{"formula": "CuCoS₂", "case": "(11-20) film, ca. 12 Å thick, in the ordered crystal's own setting", "xc": "PBEsol", "ionization energy [eV]": 5.36}
{"formula": "K2SrBe2F8", "sg": "R-3m", "case": "Ga substituting for Be, 1 in 8", "xc": "r2SCAN+D3(BJ)", "net spin magnetisation per cell [Bohr magnetons]": 1}
{"formula": "BaSr₅S₂Te₂Se₂", "sg": "Pm, #6", "xc": "SevenNet-0 (machine-learned potential)", "G_Hill [GPa]": 20.14, "aggregate Young's modulus Y (VRH) [GPa]": 51.33, "highest zone-center phonon frequency of the computed cell [cm^-1]": 209.6, "excess enthalpy over a mechanical mixture of P2/m Ba₃STeSe and P2/m Sr₃STeSe [meV/atom]": 9.471, "Poisson's ratio (Hill)": 0.275, "polycrystalline longitudinal sound velocity [km/s]": 3.857}
{"formula": "Ti3Fe", "sg": "Cmcm", "case": "neutral Fe interstitial, 24-atom cell", "xc": "HSE06", "N(E) within ~0.4 eV of E_F [states/eV per atom]": 0.665}
{"formula": "HfVBi", "sg": "I4/mmm", "xc": "PBEsol", "remark": "doubtful: the cell and its end members may not have kept one structure", "excess enthalpy over a mechanical mixture of I4/mmm V₂Bi and I4/mmm Hf₂Bi [meV/atom]": -14.78}
{"formula": "In3Ga3N4As2", "sg": "Cm", "case": "neutral In vacancy (next to 1 N), 36-atom cell", "xc": "HSE06", "N(E) within ~0.4 eV of E_F [states/eV per atom]": 0.061}
{"formula": "RbCN₅O₂", "sg": "P1, #1", "case": "Na dopant on a Rb site, 1 in every 4 substituted", "xc": "HSE06", "remark": "doubtful: it includes the strain energy of another functional's geometry", "substitution energy [eV]": 0.67}
{"formula": "SrCuGaN(100) surface", "sg": "P4/nmm, #129", "case": "15.0-Å-thick slab", "xc": "LDA", "remark": "doubtful: it includes the strain energy of another functional's geometry", "surface formation energy [J/m2]": 1.08}